Simulation summary

formula  space group  system  functional  remark  result
gaseous SeO(OH)  -  name: hydroxooxoselenium  r2SCAN-D4//ωB97X-D3(BJ)  not checked against measurements  vertical ionization energy 9.16 eV; IE_ad 9.06 eV; vertical EA 0.87 eV; adiabatic electron affinity (EA_a) 1.28 eV; negative-ion vertical detachment energy 1.41 eV
AlMe3 adsorbed on bare α-Al2O3(0001)  -  coverage 0.73 per nm², reacted: split into AlCH3 (on O) and 2 × CH3 (on Al), 2 Al-C bonds opened  r2SCAN+rVV10  not checked against measurements; counts from the monomer, though the vapour can be largely dimers; other products may be lower  adsorption energy of the reacted state relative to the gas-phase molecule (negative if exothermic) -4.42 eV
wurtzite AlN  P6₃mc  Mn substitutional on Al, neutral charge state, spin moment 4 μ_B, defect density 1×10²⁰ cm⁻³  r2SCAN + T-matrix and Boltzmann transport  this method missed its lab check; leaves out scattering by the defect's spin or reorientation  κ_L (⊥ c, 300 K) 155 W/m·K; κ_L ∥ c at 300 K 157 W/m·K
α-cristobalite SiO2(101) with 4.9 single silanols per nm²  -  reaction In-O-H* + HfCl4 → In-O-HfCl3* + HCl (next cycle's ligand exchange; following O-H* + InMe3 → O-InMe2* + CH4 and then O-InMe2* + H2O → O-InMe(OH)* + CH4 and then O-InMe(OH)* + H2O → O-In(OH)2* + CH4; the grafted In is bonded to one O and one OH of the surface), 1.63 nm² cell  r2SCAN+rVV10  -  transition-state Bader charge of the reacting O atom -1.25 e; transition-state Bader charge of the reacting H atom 0.36 e; transition-state Bader charge of the reacting Hf atom 2.55 e; transition-state Bader charge of the reacting Cl atom -0.33 e
CuAu-I ordered InGaAs2  P-4m2  Mn on Ga's site, an ordered alloy, in its lowest form at each charge  DD-r2SCAN  not checked against measurements  lowest principal value of the defect elastic dipole, q = -1, Fermi energy at the valence-band maximum (expansion positive) 1.3 eV; elastic dipole tensor, middle principal component, q = -1, E_F at VBM, positive if the defect expands the lattice 1.3 eV; most positive principal value of the elastic dipole tensor for charge state -1, Fermi level pinned at the VBM (positive for an expansive defect) 2.7 eV
amorphous In-Zn oxide (In:Zn = 1:3)  -  O atom (neighbours Zn at 1.96 Å (which has 4 O), Zn at 2.01 Å (4 O), Zn at 2.04 Å (4 O), In at 2.27 Å (5 O); 2.68 Å from the defect) at interstitial H (charge 0; as H on metal; nearest metals Zn at 1.7 Å, Zn at 2.1 Å, Zn at 2.8 Å, Zn at 3.0 Å and Zn at 3.1 Å)  LAK on r2SCAN geometries  a learned potential made the glass; the structure isn't a minimum in HSE06; this form is never the stable one in HSE06  local s spin magnetization inside the PAW sphere 0.004 electrons; α minus β p-electron population in the atom's PAW sphere 0.070 electrons
thermally driven ALD of Ru on Ru(0001) with ruthenium 2,4-pentanedionate, Ru(C5H7O2)3, followed by Al(CH₃)₃  -  doses: 10 Pa for 2 s then 100 Pa for 10 s, with 5 s purges, acac: acetylacetonate  a mean-field microkinetic model on r2SCAN+rVV10//rev-vdW-DF2 (worse than guessing on published processes)  this model missed its lab check; the model has no sink for the precursor's carbon, so any that stays limits growth; the cycles deposit an excess of the co-reactant's metal, with solid C favoured; the co-reactant alone keeps depositing its own metal  net Ru deposition per ALD cycle at 400 °C 0.00 atoms/nm²
non-crystalline TiO₂ with 4.1 surface OH groups per square nanometer  -  reaction O-H* + Ru(tmm)(CO)3 → O-Ru(CO)3(tmm·H)* (Ru(tmm)(CO)3 = tricarbonyl(trimethylenemethane)ruthenium) at a full inhibitor layer of pyridine (bound by pyridine + H* → C5H6N*; 1.4 per nm²), lateral cell area: 1.46 nm²  rev-vdW-DF2//r2SCAN+rVV10  not checked against measurements; a higher saddle may lie on the way; an unconfirmed saddle; one patch of a glass that a learned potential made; the reference layer relaxed to a lower form  transition-state energy relative to the separated reactants 0.42 eV; activation barrier from the adsorbed state 1.03 eV; change in transition-state energy on inhibition, inhibited minus uninhibited, most favourable site on each surface 0.07 eV
Cu₂O(100) with 5.6 bridging OH/nm² (model of native copper oxide)  -  reaction O-H* + MoOF4 → O-MoOF3* + HF, 10 Pa gas pressure, 1.43 nm² cell  transition-state theory on r2SCAN+rVV10  not checked against measurements  k_B T² d ln k_des/dT for the gaseous product at 250 °C 0.50 eV; log10 of the frequency factor for desorption of the gaseous product in s⁻¹ at 250 °C 15.5; log10 of the desorption rate constant of the gaseous product in s⁻¹ at 250 °C 10.7
gas-phase insertion pathway from CrO₂Cl₂ + SiH₂ to CrO₂(SiH₂Cl)Cl  -  -  ωB97X-D3(BJ)  a species has a lower, rearranged form  Cr Hirshfeld charge (product) 0.59 e; Si Hirshfeld charge (product) 0.28 e
Cu  Fm3̄m  Cl atom adsorption on the (100) surface, unreconstructed vicinal (9 1̄ 1) surface, steps along [011], terrace width 11.4 Å, one Cl atom per 7.6 Å of step length  PBEsol  not checked against measurements  step binding energy (most stable step site vs. most stable terrace site, positive if the step is favored) 0.12 eV; change in step energy per unit length on moving Cl from the terrace to the step -16 meV/Å; dilute-limit Boltzmann estimate of log10(best step site occupancy/best terrace site occupancy) at 25 °C 2.0; dilute-limit Boltzmann estimate of log10(best step site occupancy/best terrace site occupancy) at 200 °C 1.3; dilute-limit Boltzmann estimate of log10(best step site occupancy/best terrace site occupancy) at 400 °C 0.9
Si  Fd3̄m  interstitial Ar atom at a coherent twin interface on the (111) plane, charge state 0, relative to its most stable bulk site  r2SCAN (VASP)  not checked against measurements  segregation energy at a site with 6 silicon neighbours, 0.0 Å from the fault centre -1.736 eV; segregation energy at a site with 4 silicon neighbours, 2.8 Å from the fault centre 0.020 eV; segregation energy at a site with 2 silicon neighbours, 9.4 Å from the fault centre 0.032 eV
NH₂NH* → NH₂* + NH* on the Mo/N-terminated β-Mo₂N(001) surface  -  -  rev-vdW-DF2  -  r‡(N–N), breaking bond 1.92 Å; absolute value of the transition-state imaginary frequency, frozen slab 494 cm^-1; net atomic Bader charges summed over the adsorbate in the transition state -0.76 e; ZPE correction to the forward barrier -0.12 eV
aqueous conversion of [Ta(O2)2(OH)(H2O)3] (distorted dodecahedral, singlet, ligand bound by 4 O) to [Ta(O2)2(OH)(H2O)2] (pentagonal bipyramidal, singlet, ligand bound by 4 O)  -  balanced by liquid water; ligand, in any protonation state: peroxide  ωB97M-V/SMD//B3LYP-D4 with no outer waters  not checked against measurements  ΔG°(25 °C) -0.4 kJ/mol
4H-SiC  P63mc  vacancy of C next to a vacancy of C, 4H polytype, charge -2, on the C site with 4 Si at 1.89 Å  r²SCAN  such values missed their lab check; the frozen core may make Si's shifts 10 to 20% too large  Si 2p binding energy shift relative to defect-free bulk in the initial-state approximation (single atom 1.0 Å from the defect centre) -1.28 eV; Si 2p binding energy shift relative to defect-free bulk in the initial-state approximation (single atom 2.2 Å from the defect centre) -0.38 eV; initial-state Si 2p ΔBE referenced to the defect-free host (1 atom, distance to defect center 2.3 Å, algebraic minimum over 2 nonequivalent sites at that distance) -1.18 eV; Si 2p BE shift vs. defect-free bulk in the initial-state approximation (single atom 2.3 Å from the defect centre, higher-valued of 2 environments at this distance) -0.85 eV; Si 2p binding energy shift relative to defect-free bulk in the initial-state approximation (single atom 2.4 Å from the defect centre) -1.22 eV; Si 2p binding energy shift relative to defect-free bulk in the initial-state approximation (single atom 3.2 Å from the defect centre) -1.14 eV
an antiparallel bilayer of MoSe2 on WSe2 in AbA CbC stacking  -  sites lettered from the bottom, anions in capitals, strained to a common lattice, doped by two symmetric gates, carriers at 300 K, atoms held fixed  rev-vdW-DF2  not checked against measurements  electronic free energy relative to AbA BaB stacking with 3×10¹³ electrons per cm² 25.95 meV per unit cell
hydroxylated m-ZrO₂(1̄11) at a bridging OH coverage of 4.5 nm⁻²  -  Si atom (in C3H9Si; bonded to 3 C, and to O of the surface) of the adsorbed product of the step O-H* + SiMe3(NMe2) → O-SiMe3* + HNMe2, areal coverage of 0.75 per square nanometer  PBEsol ΔSCF on r2SCAN+rVV10 geometries  its lab check passed, but had no case like this; the product may have lower forms  Si 2p3/2 core ionization energy (relative to the vacuum level of the surface with no adsorbate, calibrated using one experimental peak) 105.40 eV
amorphous 3:1:2 indium-gallium-zinc oxide  -  O atom (neighbours Zn at 1.97 Å (which has 4 O), Zn at 2.02 Å (4 O), In at 2.08 Å (5 O), Zn at 2.10 Å (5 O); 2.47 Å from the defect) at an O vacancy (charge +2; the missing O was bonded to 2 In and 2 Zn; nearest metals Zn at 2.1 Å, In at 2.4 Å, In at 2.5 Å, Zn at 2.5 Å and In at 3.2 Å)  LAK with a full core hole on r2SCAN geometries  such values missed their lab check; a learned potential made the glass  defect-induced shift of the same atom's O K-edge onset 0.15 eV; O K-edge NEXAFS centroid shift referenced to the same atom without the defect -0.09 eV
the gas-phase reaction CH3CH2SH + Si(OCH3)(OSiH3)3 → CH3OH + Si(OSiH3)3(SCH2CH3)  -  second reactant: a molecular model of a methoxy group; surface modeled: silica  ωB97X-D3(BJ)  -  entropy of activation at 298 K and 1 bar (singlet pathway, from separated reactants) -225.9 J/(mol K); zero-point energy correction to the activation enthalpy from separated reactants (singlet pathway) 2.4 kJ/mol
Br atom transfer from adsorbed AlBr₃ to the Al-terminated Al₃Ta(110) surface, leaving AlBr₂*  -  -  r2SCAN+rVV10//rev-vdW-DF2  this method puts whole depositions too far uphill  ΔE of reaction with adsorbates at infinite separation 0.38 eV
amorphous In-Zn oxide (In:Zn = 1:1)  -  Zn atom (bonded to 4 O; 3.68 Å from the defect) at an O vacancy holding one H (charge -1; as H on metal; the missing O was bonded to 1 In and 3 Zn; nearest metals Zn at 1.8 Å, Zn at 2.1 Å, In at 2.2 Å, Zn at 2.4 Å and Zn at 3.3 Å)  LAK on r2SCAN geometries  such values missed their lab check; a learned potential made the glass; it may ionize in a larger cell; metals trap two of the electrons, and in HSE06 such forms are almost never as stable as charge +1  ⁶⁷Zn NQCC (C_Q) -14.5 MHz
NEt3 adsorbed on Si0.5Ge0.5(100)-(2×1), with one H on each dimer atom  -  molecular adsorption, coverage 0.82 nm⁻²  ωB97M-V//r2SCAN+rVV10  not checked against measurements; one random arrangement of the alloy  E_ad (negative values indicate attraction to the surface) -0.48 eV
the gas-phase ion-pair formation e⁻ + Ir(SiH3)(CO)3 → Ir(SiH3)(CO)2⁻ + CO⁺ + e⁻  -  -  B2GP-PLYP-D3(BJ)//ωB97X-D3(BJ)  not checked against measurements  thermochemical threshold at 0 K 13.93 eV
the aqueous reaction SiF(OSiH3)3 + H2O → HF + Si(OH)(OSiH3)3  -  undissociated molecules at 1 mol/L in pure water, no explicit solvent  PBE0-D3(BJ)/SMD//B3LYP-D4  checked against only a few measurements; the continuum hydrates HF too weakly  Gibbs free energy change for the reaction at 25 °C 30.5 kJ/mol